Simulation summary

Task: estimate the GGA-PBE result for ScTaC2 [R-3m, rhombohedral].
Answer: compression modulus 238 GPa